DFT results

CaY5Ru4(110) slab (P4/mmm, tetragonal), 9.6-Å-thick slab by DFT-r2SCAN => average nearest-neighbour interatomic distance 2.883 Å, extent of the slab's atomic coordinates along the surface normal 8.347 Å, minimum distance between any two atoms 2.726 Å
LaIr3Ni2 (P6/mmm, hexagonal) by DFT-HSE06 => electronic DOS in a window of about ±0.4 eV centered on the Fermi energy 0.562 states/eV per atom
Ag5Cu (P-3m1) by DFT-r2SCAN => unit cell dimension a 2.874 Å, c-axis lattice parameter 13.75 Å, mass per unit volume 10.18 g/cm^3, average nearest-neighbour interatomic distance 2.777 Å, minimum distance between any two atoms 2.681 Å
Ca2Ir4ZnGa3 (P-4m2, tetragonal), neutral Ir-on-Zn antisite defect (IrZn), 40-atom simulation cell by DFT-r2SCAN => mean outward NN displacement Δr around the defect 0.013 Å, largest host-atom relaxation distance 0.032 Å
In7GaTe3Se5 (P3m1, trigonal), neutral In vacancy (VIn) (site 2 of 7), 48 atoms per supercell, pure elements as reference by HSE06+D3(BJ) (remark: doubtful: it includes the strain energy of another functional's geometry) => formation energy 2.45 eV
KSnF3 (potassium trifluorostannate(II)) (R-3, rhombohedral) by DFT (LDA) => conduction-band effective mass 1.11 m₀
SnAs (tin arsenide), slab model of the (100) surface, ≈8 Å thick, Sn → In substitution at the outermost Sn sites by DFT-HSE06 => theoretical band gap 0.00 eV
TiCu3Te3Se (R3m, rhombohedral), P substitutional on Te (PTe), 1 in every 12 substituted by DFT-HSE06 (remark: doubtful: the cells may differ in a second way, such as a distortion that only some of them made, so their differences needn't come from the stated change) => electronic DOS in a window of about ±0.4 eV centered on the Fermi energy 0.394 states/eV per atom
NaGeP (P63mc), (11-20) surface, 7.2 Å film by DFT-r2SCAN => electron affinity (EA) 3.06 eV
Rb2LiCrBr6 (P-3m1), (10-10) surface, 12.6 Å film by r2SCAN+rVV10 => IP 5.97 eV
MgZn2Te3 (Cmc2_1, orthorhombic), neutral Mg vacancy (VMg), 24-atom simulation cell by RS-DDH (remark: doubtful) => total magnetization of the cell 0.500 Bohr magnetons, highest spin magnetic moment among all atomic sites 0.177 Bohr magnetons
Ba3Au2Zn2P4 (P-3m1, trigonal), Al substitutional on Zn (AlZn), 1 in every 8 substituted by DFT-HSE06 => substitutional energy 0.11 eV
Cu2HgSiS4 (I-42m, tetragonal) by DFT-r2SCAN => elastic modulus C33 101.7 GPa, elastic modulus C44 39.67 GPa, ν (Hill average) 0.332, longitudinal acoustic velocity (polycrystalline average) 4.829 km s⁻¹, transverse elastic wave velocity in the polycrystal 2.425 km s⁻¹, θD from the mean sound velocity 302.3 K
WMoSSe3 (P2/m), sheet, 2 layers by r2SCAN+D3(BJ) => cleaving energy 0.48 J m-2
RuNiAl(001) slab (Cmcm, orthorhombic), 5.7-Å-thick slab by DFT-PBEsol => average nearest-neighbour interatomic distance 2.498 Å, extent of the slab's atomic coordinates along the surface normal 3.931 Å, minimum distance between any two atoms 2.435 Å
Ba2YZrO6 (C2/m, monoclinic), S substitutional on O (SO) (5-fold site), 1 in every 18 substituted by DFT-r2SCAN => unit cell dimension a 10.76 Å, b 6.042 Å, c-axis lattice parameter 6.114 Å, mean dopant–neighbour distance over the 2 closest atoms 2.545 Å, relative change in mean atomic volume 3.323 %
PuAl4 (Imma), (100) surface, 8.8 Å film by DFT-PBEsol (remark: not the ground state) => electronic DOS in a window of about ±0.2 eV centered on the Fermi energy 1.747 states/eV per atom, spin polarization near EF 66.95 %, highest spin magnetic moment among all atomic sites 5.099 Bohr magnetons
HfNbCN (P3m1) by BEEF-vdW => electronic DOS in a window of about ±0.4 eV centered on the Fermi energy 0.342 states/eV per atom
Sc2CF2, sheet by DFT-PBEsol => electron affinity (EA) 4.03 eV
Ba2TbNbO6 (I4/m, tetragonal) by r2SCAN+SOC => magnetic moment 0.60 Bohr magnetons per atom
BaAuBiSe3 (P2_1/m, monoclinic) by DFT-r2SCAN (remark: doubtful: it includes the strain energy of another functional's geometry) => formation energy per atom -0.94 eV per atom
MgC2 (magnesium acetylide) (P4_2/mnm, tetragonal), Be substitutional on C (BeC), 1 in every 32 substituted by evGW0@r2SCAN => theoretical widest DOS gap near the Fermi level EF 3.324 eV, theoretical gap between the highest occupied and lowest unoccupied levels 3.324 eV
Y5AuTe4, slab model of the (001) surface, ~9 Å thick, indexed on the ordered crystal's axes, outermost Y replaced by In by HISS => theoretical band gap 0.00 eV
YScAg4(101) slab (P4/mmm, tetragonal), 10.0-Å-thick slab by DFT-r2SCAN => average nearest-neighbour interatomic distance 2.893 Å, extent of the slab's atomic coordinates along the surface normal 8.682 Å, minimum distance between any two atoms 2.829 Å